r2SCAN meta-GGA predicts that Y2Rh2Al [Immm, No. 71] has a shear modulus of 35 GPa and a Young's modulus of 94 GPa. r2SCAN meta-GGA gives InGa7As8 [F-43m, No. 216] a shear modulus of 44 GPa and a Young's modulus of 109 GPa. r2SCAN meta-GGA gives Ba3ZrTi2O9 [P-3m1, No. 164] a shear modulus of 111 GPa and a Young's modulus of 274 GPa. r2SCAN+rVV10 predicts that LaBO3 [Pnma] has a shear modulus of 53 GPa and a Young's modulus of 138 GPa. r2SCAN meta-GGA gives NiCoO3 [R-3] a shear modulus of 112 GPa and a Young's modulus of 290 GPa. r2SCAN meta-GGA predicts that NiIrP [Pnma] has a shear modulus of 63 GPa and a Young's modulus of 163 GPa. r2SCAN+U+rVV10 predicts that scheelite-type europium(II) molybdate has a shear modulus of 39 GPa and a Young's modulus of 100 GPa. r2SCAN meta-GGA gives Cu2BeGeS4 [I-42m, No. 121] a shear modulus of 44 GPa and a Young's modulus of 113 GPa. r2SCAN+U+rVV10 gives CoMoSeO6 [P2_1, No. 4] a shear modulus of 19 GPa and a Young's modulus of 51 GPa. r2SCAN meta-GGA gives Ca2Ga2GeO7 [P21] a shear modulus of 35 GPa and a Young's modulus of 92 GPa. r2SCAN meta-GGA gives Mg3Au6In [P21/m] a shear modulus of 22 GPa and a Young's modulus of 62 GPa. r2SCAN meta-GGA predicts that NbIrGe [Pnma, No. 62] has a shear modulus of 103 GPa and a Young's modulus of 271 GPa. r2SCAN+rVV10 gives triclinic CaSi2O5 a shear modulus of 84 GPa and a Young's modulus of 209 GPa. r2SCAN+rVV10 gives Ho5BiTe5 [C2/m, No. 12] a shear modulus of 35 GPa and a Young's modulus of 86 GPa. r2SCAN meta-GGA gives La12Ni23Rh36Pd [P-6m2] a shear modulus of 72 GPa and a Young's modulus of 191 GPa. r2SCAN+U predicts that Ca3SnV4(PO4)8 [Cm] has a shear modulus of 51 GPa and a Young's modulus of 125 GPa. r2SCAN meta-GGA gives Hf2Zr6Pd3Ag [P4/mmm] a shear modulus of 50 GPa and a Young's modulus of 132 GPa. r2SCAN+rVV10 gives Pb2SeBr2 [P-3m1, No. 164] a shear modulus of 11 GPa and a Young's modulus of 29 GPa. r2SCAN+U gives Co3Cr4(PO4)6 [P-1] a shear modulus of 73 GPa and a Young's modulus of 187 GPa. r2SCAN+rVV10 gives Ba2Cu2S3 [C2/m] a shear modulus of 18 GPa and a Young's modulus of 48 GPa. r2SCAN meta-GGA predicts that NiZnSb [F-43m, No. 216] has a shear modulus of 43 GPa and a Young's modulus of 114 GPa. r2SCAN+U predicts that Mn13Al4Ge2Sb2O28 [C2/m, No. 12] has a shear modulus of 53 GPa and a Young's modulus of 142 GPa. r2SCAN meta-GGA gives ScZrCoSi2 [C2/m] a shear modulus of 98 GPa and a Young's modulus of 239 GPa. r2SCAN+rVV10 predicts that Gd7Pt2Te2 [Imm2, No. 44] has a shear modulus of 27 GPa and a Young's modulus of 72 GPa. r2SCAN meta-GGA gives ThAl3 [Pm-3m, No. 221] a shear modulus of 52 GPa and a Young's modulus of 129 GPa. r2SCAN meta-GGA predicts that CsPaO3 [Pm-3m, No. 221] has a shear modulus of 73 GPa and a Young's modulus of 187 GPa. r2SCAN meta-GGA predicts that L12 MgAg3 [Pm-3m] has a shear modulus of 24 GPa and a Young's modulus of 67 GPa. r2SCAN meta-GGA predicts that MoNi2Rh [Pmm2] has a shear modulus of 97 GPa and a Young's modulus of 260 GPa. r2SCAN meta-GGA gives Zr6C5O [C2/m, No. 12] a shear modulus of 173 GPa and a Young's modulus of 414 GPa. r2SCAN meta-GGA gives La27Pt17Sn [P1, No. 1] a shear modulus of 12 GPa and a Young's modulus of 33 GPa. r2SCAN meta-GGA gives InGa2N3 [P6_3mc, No. 186] a shear modulus of 85 GPa and a Young's modulus of 218 GPa. r2SCAN meta-GGA predicts that Pu2In3Bi3 [Pmmm] has a shear modulus of 21 GPa and a Young's modulus of 55 GPa.